rev-vdW-DF2//r2SCAN+rVV10 run on Ge(110) with a monolayer of F (one on each outermost Ge atom), etch step (*Ge)GeF3 + H2O(g) → *GeH + GeF3(OH)(g) (H2O breaking the last Ge-Ge back bond; once the site has reacted with 2 F2), simulation cell of 1.36 nm² (remark: not checked against measurements; may include the relief of strain in an etched pit; other bonds change too) finished: reaction energy (from the separated reactants to the separated products) = -0.14 eV, reaction energy (from the separated reactants to the adsorbed products, before desorption) = -0.61 eV, desorption energy of the gaseous product = 0.47 eV
r2SCAN + T-matrix and Boltzmann transport run on monoclinic HfO2, P at the O position, O site with CN = 3, P off-center, q = -1, defect conc. 1E20/cm3, excl. free-carrier scattering, direction-averaged (remark: this method missed its lab check on dopants that give free carriers; the defect's scattering is probably a little low; the host's anharmonic force constants fit less well than usual) finished: reduction of the lattice thermal conductivity at 300 K = 23 %, added thermal resistivity at 300 K = 23 m K/kW
optB88-vdW//rev-vdW-DF2 run on atomic hydrogen adsorbed on iridium (211) with hydrogen preadsorbed at 5.5 atoms/nm², in-plane cell area 1.09 nm² (remark: the same calculation in rev-vdW-DF2 missed its lab check on clean surfaces) finished: formation energy (against H2(g)) = -0.36 eV, change in adsorption energy from the clean surface (positive if weaker) = 0.35 eV
LAK with a full core hole on r2SCAN geometries run on a-InGaZnO4 obtained at a quenching rate of 3 K ps⁻¹, O atom (neighbours Zn at 1.87 Å (which has 4 O), Ga at 1.93 Å (5 O), In at 2.09 Å (5 O)), defect-free, melt-quenched sample 5, broadened by 1 eV, energy scale aligned to the experimental peak of ZnO (remark: such values missed their lab check; a learned potential made the glass) finished: onset of the O K-edge absorption (where the cross-section reaches 0.25 Mb) = 531.19 eV, centroid of the O K-edge absorption (over 528 to 548 eV) = 538.82 eV, peak energy of the O K-edge absorption (1st of 4 peaks) = 534.6 eV, peak energy of the O K-edge absorption (2nd of 4 peaks) = 539.5 eV, peak energy of the O K-edge absorption (3rd of 4 peaks) = 544.1 eV, peak energy of the O K-edge absorption (4th of 4 peaks) = 546.2 eV
r2SCAN+rVV10//rev-vdW-DF2 run on decomposition of Pt(CO)* to Pt* + CO* on Si-terminated PtSi(011), axes b < a < c, pre-dosed with 15.8 Si per nm², in-plane cell area 1.58 nm² (remark: this method puts whole depositions too far uphill; the surface itself rearranges; the search may have missed a lower arrangement of the layer) finished: reaction energy (each species adsorbed separately) = 0.49 eV
r2SCAN+rVV10 run on Hf0.25Zr0.75O2:Ba (3.12 cat%) in the monoclinic P21/c phase with compensating V_O on 1.56% of sites, fully relaxed, single Zr24Hf7BaO63 SQS (remark: not checked against measurements) finished: shortest edge of the pseudocubic cell = 5.116 Å, middle edge of the pseudocubic cell = 5.249 Å, longest edge of the pseudocubic cell = 5.286 Å
r2SCAN on HSE06 geometries run on aluminum nitride AlN, Mo at the Al position, charge 0, spin 1/2, about Cs symmetry, nucleus: N with 3 Al at 1.87 to 1.89 Å and 1 Mo at 1.98 Å, 1.98 Å from the atom with the most spin, mean of 2 alike (remark: the ground state is unsure; the sign means little, as η is near 1) finished: quadrupole coupling eQVzz/h of ¹⁴N = -0.47 MHz
HISS run on cubic Y2O3 (space group Ia-3, No. 206), Cu at the Y position, Y site, CN = 6 (O), d_avg = 2.28 Å, M = 2 μB (q = +2), 1 μB (q = +1) (remark: the same atoms are lower as another defect; such values missed their lab check) finished: vertical emission energy if radiative (electron capture at charge +2) = 4.08 eV
PBEsol ΔSCF on r2SCAN+rVV10 geometries run on bare Cu(111), C atom (bonded to 2 H, N and C; one of 2 alike) of intact adsorbed trimethyl(pyrrolidino)silane, coverage 0.67 per nm² (remark: not checked against measurements) finished: core-level C 1s binding-energy shift (relative to C bonded to 2 H, N and C in gaseous SiMe3(NC4H8), after adding the adsorbate-free surface's work function) = -0.78 eV
DFT (r2SCAN) run on rhombohedral perovskite LaAlO3, Ge at the Al position (remark: this charge state isn't settled) finished: distance from the Ge atom to its nearest neighbour, O (charge 0) = 2.00 Å, displacement of the Ge atom from the lattice site (charge 0) = 0.01 Å
ωB97M-V/SMD//B3LYP-D4 run on fourth transition state in the aqueous cleavage of the Si-O bond of SiF3-OTi(OH)3 (a cluster model of a silicate of Ti) by OH⁻, 3 further explicit waters, etchant at 1 mol/L, associative path; at this point: Si-O breaks finished: Si-O Wiberg bond order (bond to the leaving group) = 0.11, intrinsic atomic orbital charge on the central Si = 1.98 e, intrinsic atomic orbital charge on the leaving O = -0.71 e
binary-encounter-Bethe (BEB) theory on G0W0 levels//ωB97X-D3(BJ) run on gaseous AlCl3(PMe3), name: trichloro(trimethylphosphine)aluminium (remark: this method missed its lab check) finished: peak total electron-impact ionization cross section = 26.0 Å²
rev-vdW-DF2//r2SCAN+rVV10 run on Ge(001)-(2×1)-Cl surface, neutral Al atom on Ge's site, A = 1.28 nm² per surface cell (remark: r2SCAN+rVV10 missed its lab check) finished: segregation energy from the ninth atomic layer to the sixth atomic layer (negative if favourable) = 0.00 eV, segregation energy from the ninth atomic layer to the top atomic layer, with that site's Cl gone to the gas as ½ Cl2 (negative if favourable) = 1.87 eV
LAK on r2SCAN geometries run on amorphous In-Ga oxide (In:Ga = 2:1), O atom (bonded to 3 In and 1 Ga; 3.22 Å from the defect) at an O vacancy (charge 0; the missing O was bonded to 3 In and 1 Ga; nearest metals In at 2.0 Å, In at 2.1 Å, In at 2.1 Å, Ga at 2.3 Å and Ga at 4.0 Å) (remark: such values missed their lab check; a learned potential made the glass; it may ionize in a larger cell) finished: quadrupole coupling C_Q of ¹⁷O = -2.14 MHz
rev-vdW-DF2 with spin-orbit coupling run on HfSSe (S-Hf-Se from the bottom) on HfS2 bilayer in AbC BcA stacking, stacking listed bottom to top, anions in uppercase, layers strained to a common in-plane lattice constant (remark: not checked against measurements) finished: valence band maximum relative to the vacuum above (at Γ) = -5.685 eV, share of the valence band maximum on layer 1 from the bottom = 0.00 %, share of the valence band maximum on layer 2 from the bottom = 100 %, conduction band minimum relative to the vacuum above (at M) = -5.399 eV, share of the conduction band minimum on layer 1 from the bottom = 65 %, share of the conduction band minimum on layer 2 from the bottom = 35 %
DFT (r2SCAN) run on amorphous multicomponent oxide with In, Ga and Zn cations in a mole ratio of 2:3:1, O atom (bonded to 3 In and 1 Zn; 3.75 Å from the defect) at an O vacancy with one H 6.0 Å away (charge -1; as H on metal; the missing O was bonded to 1 In and 2 Ga; the metals nearest to the vacant site are In at 2.0 Å, Zn at 2.3 Å, Ga at 2.5 Å, Ga at 3.0 Å and In at 3.1 Å) (remark: not checked against measurements; a learned potential made the glass; it may ionize in a larger cell; metals trap two of the electrons, and in HSE06 such forms are almost never as stable as charge +1; without the cell's charged background, about 0.2 eV higher per unit of positive charge; with the core hole its sign may differ) finished: initial-state O 1s binding-energy shift (relative to its element's mean in the defect-free film) = -0.02 eV, initial-state O 1s binding-energy shift (relative to the same atom without the defect) = 0.33 eV